Simulation summary

oxidative addition Pt(CH3)2(CO)2(g) + H2O(g) → PtH(CH3)2(OH)(CO)2(g)
functional: ωB97X-D3(BJ)
remark: the path may end in a higher isomer of the product
298 K reaction entropy at 1 bar: -143.0 J/(mol K)
reaction zero-point energy change ΔE_ZPE: 5.0 kJ/mol